Simulation summary

Ti_Ga-substituted α-Ga2O3 (R-3c) at an Ti fraction of 1.56% on the Ga site, 6.5×10²⁰ cm⁻³, dopants neutral and periodically arranged, cell fixed at undoped r2SCAN, Wyckoff site symmetry 1, no SOC; LAK on r2SCAN geometries (remark: not checked against measurements; another form is close in energy, and other methods may prefer it); calculated mean energy of the majority-spin Ti d level in the gap (above the valence band edge) 3.83 eV; calculated bottom of the majority-spin Ti d level in the gap (above the valence band edge) 3.83 eV; calculated top of the majority-spin Ti d level in the gap (above the valence band edge) 3.83 eV; filling of the majority-spin Ti d level in the gap 100 %; share on Ti of the majority-spin Ti d level in the gap 88 %